Calculated properties

formula, symmetry, case, functional, remark, result, measured
NiGaCrO4, Imma, -, r2SCAN+U, -, shear modulus 89 GPa; Young's modulus 235 GPa, -
Mo-Al compound MoAl5, P6_322, -, DFT-r2SCAN, -, energy of formation -0.3 eV/atom, -
Hf3Fe2CuSn3, P-62m, -, DFT-r2SCAN, -, shear modulus 66 GPa; Young's modulus 169 GPa, -
Ga5Ge2, Cmmm, -, DFT-r2SCAN, -, energy of formation 0.2 eV/atom, -
copper zirconate (CuZrO3), P2_1/c, -, DFT-r2SCAN, -, energy of formation -2.4 eV/atom, -
Fe-Co-Rh compound Fe4CoRh3, Im-3m, "double counting: fixed, bands: r2scan, kelvin: 600", r2SCAN+DMFT at 600 K with a fixed double counting, -, "magnetic ions' share of the states at the poorer edge of the gap by DMFT, taken as 0 if there is no gap or a wide band sets it 0.00 %; mean lasting moment of the Fe atoms by DMFT 2.70 μB", -
W-Ga compound WGa9, Cm, -, DFT-r2SCAN, -, net moment 0.0 μB/atom, -
YCdAsO, P4/nmm, "light: lamp, lifetime: 1, gap: HSE06, bands: semilocal, shift: 0.3", "a photovoltaic cell's simulation (drift-diffusion from r2SCAN and HSE06, with an input set by hand)", with an input set by hand, cell efficiency under the lamp 27.7 %; open-circuit voltage under the lamp 0.80 V; short-circuit current per watt under the lamp 449 mA/W; fill factor under the lamp 77 %, -
ScGe3As5, R3m, -, r2SCAN+rVV10, -, volume 23 Å³/atom, -
CoAl2Si (cobalt aluminum silicide), P-3c1, -, DFT-r2SCAN, -, volume 13 Å³/atom, -
YNb2O6, Pnma, -, DFT-r2SCAN, -, shear modulus 80 GPa; Young's modulus 209 GPa, -
Sc2SiTe5, P2_1/c, spin-restricted, r2SCAN+rVV10, -, volume 31 Å³/atom, -
LaGeNbSe5, P1, -, r2SCAN+rVV10, -, density 5.50 g/cm³; energy above competing phases 67 meV/atom; cohesive energy 4.72 eV/atom; states at Fermi level 0.13 per eV per atom, -
nitrogen dioxide (NO2), P2_1/m, -, rev-vdW-DF2, -, density 2.04 g/cm³; energy above competing phases 88 meV/atom, "NO2 (solid, Im-3): density = 1.979 g/cm³ (78 K)"
Ti-Os-Ir compound Ti3OsIr, P4mm, -, DFT-r2SCAN, -, density 11.65 g/cm³; energy above competing phases 14 meV/atom; cohesive energy 6.64 eV/atom; states at Fermi level 0.32 per eV per atom, -
CaNiIn2O5 (calcium nickel indium oxide), Cmcm, -, r2SCAN+U, -, largest atomic moment 1.65 μB; magnetisation 0.00 T; lead of parallel spins over the best other order -25 meV per magnetic atom, -
Mo9Ge, P-1, -, DFT-r2SCAN, -, volume 15 Å³/atom, -
Ti-Zn-Sn compound TiZnSn6, P3, -, DFT-r2SCAN, -, net moment 0.0 μB/atom, -
Cu5MoO4 (copper molybdenum oxide), C2/c, -, DFT-r2SCAN, -, density 5.06 g/cm³; energy above competing phases 183 meV/atom; cohesive energy 4.45 eV/atom; states at Fermi level 0.28 per eV per atom, -
Cs5Ni2Fe3O10, Cc, -, r2SCAN+U, -, shear modulus 16 GPa; Young's modulus 45 GPa, -
alpha-zirconium nitride iodide, -, -, DFT-HSE06, -, calculated least direct gap 2.19 eV; calculated band gap with spin-orbit coupling 2.02 eV, -
ilmenite cobalt titanate, -, -, r2SCAN+U, -, density 4.97 g/cm³; energy above competing phases -1 meV/atom, density = 4.986 g/cm³ (X-ray)
NaFeO(SeO3), Pbca, -, r2SCAN+U+rVV10, -, density 4.14 g/cm³, -
BeAl2SiN4, I-4, -, DFT-r2SCAN, -, bulk modulus 222 GPa, -
arsenic triselenide (As2Se3), C2/m, (401) surface plane, r2SCAN+D4, -, surface energy 0.2 J/m2, -
W-Mn-Co compound WMnCo2, F-43m, -, DFT-r2SCAN, -, density 11.76 g/cm³; energy above competing phases 304 meV/atom; cohesive energy 4.97 eV/atom; states at Fermi level 0.84 per eV per atom, -
Sr2AlGeRu2O10, Pc, -, r2SCAN+U, -, shear modulus 42 GPa; Young's modulus 114 GPa, -
In2IrO5 (indium iridium oxide), C2/m, -, "PET-MAD, harmonic, on a structure that the potential relaxed and DFT didn't", -, "lowest optical phonon at Γ (negative if imaginary) by a learned potential 105 cm⁻¹; highest phonon at Γ without the LO shift by a learned potential 685 cm⁻¹; lowest phonon among the waves that double the cell (negative if imaginary) by a learned potential 40 cm⁻¹; most imaginary phonon (negative, or 0 if there is none) by a learned potential 0 cm⁻¹; top of the phonon spectrum by a learned potential 685 cm⁻¹; mean phonon frequency by a learned potential 349 cm⁻¹", -
Ba2CuNbO6 (barium copper niobium oxide), I4_1/amd, "double counting: following, bands: pbesol, kelvin: 600", PBEsol+DMFT at 600 K, -, "magnetic ions' share of the states at the poorer edge of the gap by DMFT, taken as 0 if there is no gap or a wide band sets it 0.00 %", -
Hf4VO8 (hafnium vanadium oxide), Pmmn, -, DFT-r2SCAN, -, density 9.33 g/cm³; energy above competing phases 160 meV/atom; cohesive energy 7.41 eV/atom; states at Fermi level 0.02 per eV per atom, -
Ca4SiO2, I4/mmm, -, DFT-r2SCAN, -, calculated band gap 1.2 eV, -
Ni-Pd compound NiPd2, I4/mmm, (105) surface plane, DFT-r2SCAN, -, surface energy 1.6 J/m2, -